According to r²SCAN + defect scattering theory, off-center Cl on Ni's site in NiSi$_2$ (space group Fm$\bar{3}$m, #225) (remark: not checked against measurements; the real crystal may never be dilute in its defects) has a residual resistivity in the dilute limit of 42.1 μΩ cm per at.%.